Simulation summary

[rev-vdW-DF2] fragmentation of surface-bound SiO into adsorbed O and Si atoms on the Si-terminated (011) facet of PtSi (Miller indices for b < a < c): O-Si distance in the transition state (breaking bond) = 2.98 Å, magnitude of the transition state's imaginary frequency (rigid slab) = 89 cm-1, net Bader charge on the adsorbate in the transition state = -0.73 e, zero-point correction to the forward barrier = -0.03 eV